{"compound": "KCaBO3", "space_group": "C2/m, #12", "method": "r2SCAN", "enthalpy of formation [eV atom⁻¹]": -2.62}